Computed values

Within HSE06 on r²SCAN geometries, the coherent twin boundary on (111) in Ge in Fd-3m (under 3% tensile strain along the plane's normal, counting the work against that constant stress) (remark: not checked against measurements) is found to have a planar fault energy of 26.4 mJ/m².
Within r²SCAN, the growth-type intrinsic stacking fault (I1) on (0001) in rhenium in P6_3/mmc (3% compressive strain normal to the plane, including the work done against the constant normal stress) (remark: not checked against measurements) is found to have a planar fault energy of 45.1 mJ/m².
Within HSE06 on r²SCAN geometries, the inclusion of four cubically stacked layers on (0001) in InN in P63mc (both faces together) (remark: not checked against measurements) is found to have a planar fault energy of 203 mJ/m².
Within r²SCAN, the shifted (110) antiphase boundary in gallium phosphide in F-43m (laterally displaced from the ideal structure) (remark: not checked against measurements) is found to have a planar fault energy of 820 mJ/m².
Within LDA on r²SCAN geometries, the antiphase boundary on (110) in BN in F-43m (after sliding sideways from the ideal structure, under 3% tensile strain along the plane's normal, counting the work against that constant stress) (remark: not checked against measurements) is found to have a planar fault energy of 5811 mJ/m².
The coherent twin boundary on (111) in AlAs in F-43m (a rotation twin, with 2×10²⁰ free electrons per cm³) was studied in r²SCAN (remark: not checked against measurements), where its planar fault energy equals 16.5 mJ/m².
Within PBEsol on r²SCAN geometries, the four-layer cubic inclusion on (0001) in hafnium in P6_3/mmc (both boundaries taken together) (remark: not checked against measurements) is found to have a planar fault energy of 593 mJ/m².
Within PBEsol on r²SCAN geometries, the intrinsic stacking fault (ISF) on (111) in zinc selenide in F-43m (2% biaxial compressive strain in the plane) (remark: not checked against measurements) is found to have a planar fault energy of 13.4 mJ/m².